Calculated properties

C6Hf2Nb3Ti(110) slab (C2/m), film 9.0 angstroms in thickness | HSE06 (remark: doubtful: it includes the strain energy of another functional's geometry) | E_surf: 2.52 J/m^2
Pb3S3SeSn(11-20) slab (R3m), film 10.4 angstroms in thickness | LDA (remark: doubtful: it includes the strain energy of another functional's geometry) | E_surf: 0.48 J/m^2
HfN5Y4(110) slab (I4/m), film 21.3 angstroms in thickness | PBEsol | E_surf: 1.84 J/m^2
AlCu3(11-20) slab (P3m1), film 5.3 angstroms in thickness | r²SCAN+D4 | E_surf: 1.78 J/m^2
CRhV2(11-20) slab (P63/mmc), film 5.7 angstroms in thickness | r²SCAN | E_surf: 3.03 J/m^2
I3In2Na(001) slab (Immm), film 21.5 angstroms in thickness | PBEsol | E_surf: 0.15 J/m^2
CoRuTaZn(110) slab (F-43m), film 4.2 angstroms in thickness | r²SCAN+rVV10 | E_surf: 2.79 J/m^2
Mn6Nb7(10-11) slab (R-3m), film 12.6 angstroms in thickness | r²SCAN+rVV10 (remark: doubtful: it includes the strain energy of another functional's geometry) | E_surf: 2.64 J/m^2
Ag3Al4(10-11) slab (R-3m), film 7.6 angstroms in thickness | MACE-MPA-0 (machine-learned potential) | E_surf: 0.81 J/m^2
CoFe4Mn2(11-20) slab (R3m), film 6.1 angstroms in thickness | r²SCAN | E_surf: 2.11 J/m^2
CoMo5Nb6(001) slab (Immm), film 6.7 angstroms in thickness | r²SCAN | E_surf: 2.82 J/m^2
MgRhRuSi(110) slab (F-43m), film 10.5 angstroms in thickness | r²SCAN | E_surf: 1.90 J/m^2